First-principles data

Formula	System	Method	Remark	Result
interstitial Cl atom beneath the Ru(0001) surface	1.7 Cl/nm², most stable site at a depth of 2.15–4.3 Å	rev-vdW-DF2	metastable, as a structure with a displaced host atom lies over 1 eV lower	z(Cl) − z(top atoms of clean surface) -3.24 Å; d_min(Cl–Ru) 2.07 Å; q_Bader(Cl) -0.44 e
gas-phase dissociative ionization e⁻ + NEt → CH3CHN⁺ (rearranged) + H + 2 e⁻	parent molecule: ethylnitrene	B2GP-PLYP-D3(BJ)//ωB97X-D3(BJ)	not checked against measurements	thermochemical threshold at 0 K 7.62 eV
diamond cubic Si	interstitial Fe paired with a substitutional B impurity (Fe(i)–B(Si)), charge +1, spin 2, about Cs symmetry, nucleus: Si with 4 Si at 2.36 to 2.42 Å and 1 Fe at 2.74 Å, 2.74 Å from the atom with the most spin	HSE06	the isotropic part lacks core polarization	²⁹Si Fermi contact term -7.48 MHz; anisotropic ²⁹Si hyperfine constant b (A∥ = a + 2b) -1.35 MHz
pristine W(110)	methoxo(methyl)bis(methylcyclopentadienyl)hafnium adsorbed on a full inhibitor layer of trimethoxy(propyl)silane (bound by Si(nPr)(OMe)3 → SiC5H13O2* + CH2O* + ½ H2; 2.0 per nm²), at a gas pressure of 10 Pa, in a 1.48 nm² simulation cell	transition-state theory on rev-vdW-DF2//r²SCAN+rVV10	not checked against measurements; with estimated vibrations	log10 θeq of the intact molecule at 250 °C, neglecting reactions -6.0
isolated system of one neutral titanium atom and one neutral vanadium atom	lowest state found, E(AB) − E(A) − E(B)	scalar-relativistic CCSD(T)	not checked against measurements	pair interaction energy at an interatomic distance of 1.2 Å 19.32 eV; pair interaction energy at an interatomic distance of 1.3 Å 10.22 eV; pair interaction energy at an interatomic distance of 1.4 Å 4.364 eV
gaseous AlMe2(CH2SiMe3)	name: dimethyl(trimethylsilylmethyl)aluminium	B2GP-PLYP-D3(BJ)//ωB97X-D3(BJ)	not checked against measurements; the ion is at best metastable	adiabatic electron affinity (AEA) 0.02 eV; vertical photodetachment energy of the anion 0.73 eV
non-crystalline InGaZnO4	Ga atom (bonded to 4 O; 3.73 Å from the defect) at an O vacancy holding one H (charge +1; as H on metal; the missing O was bonded to 2 In, 1 Ga and 1 Zn; nearest metals Ga at 1.7 Å, In at 2.4 Å, Zn at 2.6 Å, In at 2.8 Å and Zn at 3.2 Å)	HSE06 on r²SCAN geometries	such values missed their lab check; a learned potential made the glass	gallium-71 quadrupolar coupling C_Q 24.5 MHz
slab model of the orthorhombic Pca21 Hf0.5Zr0.5O2 (111) surface (free-standing, 5 cation layers)	spontaneous polarization along c, Hf/Zr/Hf/Zr plane sequence, top and bottom surfaces each with 3 NH3 added per 45 Å²	LDA on r²SCAN+rVV10 geometries	not checked against measurements; includes the effect of the field from its faces' net charge	surface excess energy per unit area relative to the parent crystal and gaseous NH3 at 0 K, averaged over both sides 0.147 J/m^2; energy with respect to the bulk monoclinic (P21/c) phase and isolated NH3 at 0 K 85.0 meV per cation; energy of adsorption on the initially bare film, per NH3 (negative when energetically favoured) -1.363 eV
amorphous Al2O3 with 7.2 OH per 100 Å² of surface	reaction CF3COOH → C2O2F3* + H*, at a gas pressure of 10 Pa, in a 1.11 nm² simulation cell	transition-state theory on rev-vdW-DF2//r²SCAN+rVV10	this method missed its lab check on sticking probabilities; no saddle was found; one patch of a glass that a learned potential made; the product can fall back, so it assumes a further step that takes 1 s; the slab has a lower form	log10 of the net rate per site in s⁻¹ at 150 °C, ignoring competing reactions 3.7; log10 of the net rate per site in s⁻¹ at 250 °C, ignoring competing reactions 0.3; log10 of the net rate per site in s⁻¹ at 350 °C, ignoring competing reactions -2.0; log10 of the net rate per site in s⁻¹ at 450 °C, ignoring competing reactions -3.7
Mo_i in amorphous Ta2O5	in the +5 charge state, mean over the most stable site of each cell	r²SCAN	this method missed its lab check; a learned potential made the glass	dNN of Mo 1.74 Å
β-Si3N4	interstitial H paired with Ge incorporated on the Si sublattice (H(i)–Ge(Si)), charge 0, spin 1/2, about Cs symmetry, nucleus: N with 2 Si at 1.72 Å and 1 Ge at 1.85 Å, 1.85 Å from the atom with the most spin	HSE06	this charge is never the stable one	smallest-magnitude principal value of the ¹⁴N hyperfine tensor 3.14 MHz; nitrogen-14 hyperfine interaction tensor eigenvalue with the middle absolute value 3.16 MHz; principal ¹⁴N hyperfine coupling constant of largest magnitude 27.0 MHz; part of the ¹⁴N hyperfine constant a_iso due to core-electron spin polarization -7.72 MHz
gas-phase reaction Al(CH3CH(CH3)O)(CH3)2 + Si(OH)3(Si(OH)3) → Al(Si(OH)3)(CH3)2 + Si(OH)3(OCH(CH3)2)	second reactant: a molecular model of an oxygen vacancy, which is an Si-Si bond; surface modeled: silica	CCSD(T)//ωB97X-D3(BJ)	not checked against measurements; the pair has a much lower bound form, so the molecule may stay on the site instead	heat of reaction ΔH at 298 K 20.4 kJ mol⁻¹
layered hexagonal (held flat) Al0.67Sc0.33N with Ga on 8.33% of the cation sites	clamped to the wurtzite phase's (0001) plane at -1% biaxial strain, one quasi-random Al28Sc16Ga4N48 cell	r²SCAN+rVV10	-	cell volume normalised by the number of cation sites 20.72 Å³; axial ratio c/a 1.416; σin-plane, mean (+ tensile, − compressive) -31.6 GPa
gas-phase reaction BH(NMe2)2 → B(NMe2)2 + H	-	a collision-limit estimate on CCSD(T)//PBE0-D3(BJ)	not checked against measurements	upper limit of log10 k∞ (k∞ in s⁻¹) at 200 °C -31.8; upper limit of log10 k∞ (k∞ in s⁻¹) at 300 °C -23.3; upper limit of log10 k∞ (k∞ in s⁻¹) at 400 °C -17.3
methylated amorphous SiO2 (a model of SiOCH), with 2.8 Si-CH3 and 1.4 OH per nm²	reaction O-H* + RuCp2 → O-Ru(C5H5)* + CpH (RuCp2 = bis(cyclopentadienyl)ruthenium) at a full inhibitor layer of acetic acid (bound by AcOH + OH* → C2H3O2* + H2O; 0.7 per nm²), 1.45 nm² cell, gas at 10 Pa	transition-state theory on ωB97M-V//r²SCAN+rVV10	not checked against measurements; one patch of a glass that a learned potential made; the slab may have a lower form; with estimated vibrations	log10 of the net rate per site in s⁻¹ at 150 °C, ignoring competing reactions -26.7; log10 of the net rate per site in s⁻¹ at 250 °C, ignoring competing reactions -21.6; log10 of the net rate per site in s⁻¹ at 350 °C, ignoring competing reactions -18.2
CH2CH adsorbed on the Ir(111) surface precovered with 3.9 × 10^14 CH3C/cm²	slab area 1.03 × 10⁻¹⁴ cm² per cell	r²SCAN+rVV10//rev-vdW-DF2	the same calculation in rev-vdW-DF2 missed its lab check on clean surfaces	formation energy w.r.t. CH4(g) + H2(g) 1.64 eV